Calculated properties

crystal; case; method; remark; result
4-monolayer-thick MoS2 film stacked AbA/BcB/AbA/BcB from bottom to top; bottom-up stacking notation, uppercase anions, clamped-ion calculation with symmetric dual-gate doping and 300 K carriers; r²SCAN+rVV10; not checked against measurements; "n_1/n_tot (layers numbered from the bottom) at electron doping n_tot = 0.3×10¹³ cm⁻² 0.35; n_2/n_tot (layers numbered from the bottom) at electron doping n_tot = 0.3×10¹³ cm⁻² 0.13; n_3/n_tot (layers numbered from the bottom) at electron doping n_tot = 0.3×10¹³ cm⁻² 0.39; n_4/n_tot (layers numbered from the bottom) at electron doping n_tot = 0.3×10¹³ cm⁻² 0.12; n_1/n_tot (layers numbered from the bottom) at electron doping n_tot = 1×10¹³ cm⁻² 0.38; n_2/n_tot (layers numbered from the bottom) at electron doping n_tot = 1×10¹³ cm⁻² 0.11"
untwisted double-layer WSe2 with staggered AbA BcB stacking order; bottom-up stacking notation, uppercase anions, clamped-ion calculation with symmetric dual-gate doping and 300 K carriers; DFT-LDA; not checked against measurements; "n_1/n_tot (layers numbered from the bottom) at electron doping n_tot = 0.3×10¹³ cm⁻² 0.59; n_2/n_tot (layers numbered from the bottom) at electron doping n_tot = 0.3×10¹³ cm⁻² 0.41; n_1/n_tot (layers numbered from the bottom) at electron doping n_tot = 1×10¹³ cm⁻² 0.58; n_2/n_tot (layers numbered from the bottom) at electron doping n_tot = 1×10¹³ cm⁻² 0.42; n_1/n_tot (layers numbered from the bottom) at electron doping n_tot = 3×10¹³ cm⁻² 0.57; n_2/n_tot (layers numbered from the bottom) at electron doping n_tot = 3×10¹³ cm⁻² 0.43"
R-type MoSe2/WSe2 heterobilayer (MoSe2 on top) with AbA BcB stacking; sites labeled bottom to top, uppercase for anions, layers strained to the same lattice parameter, carriers induced equally by top and bottom gates, Fermi-Dirac occupations at 300 K, frozen geometry; rev-vdW-DF2 with spin-orbit coupling; not checked against measurements; "n_1/n_tot (layers numbered from the bottom) at electron doping n_tot = 0.3×10¹³ cm⁻² 0.42; n_2/n_tot (layers numbered from the bottom) at electron doping n_tot = 0.3×10¹³ cm⁻² 0.58; n_1/n_tot (layers numbered from the bottom) at electron doping n_tot = 1×10¹³ cm⁻² 0.42; n_2/n_tot (layers numbered from the bottom) at electron doping n_tot = 1×10¹³ cm⁻² 0.58; n_1/n_tot (layers numbered from the bottom) at electron doping n_tot = 3×10¹³ cm⁻² 0.43; n_2/n_tot (layers numbered from the bottom) at electron doping n_tot = 3×10¹³ cm⁻² 0.57"